Computed values

According to r²SCAN, an additional O atom in a-Ni₅₅W₄₅ (strongest binding site per cell, averaged across cells) (remark: a most stable site has a host atom moved to another place, and a lower one may have been missed; a learned potential made the glass) has a distance from O to the nearest host atom of 2.05 Å and a CN(O) of 5.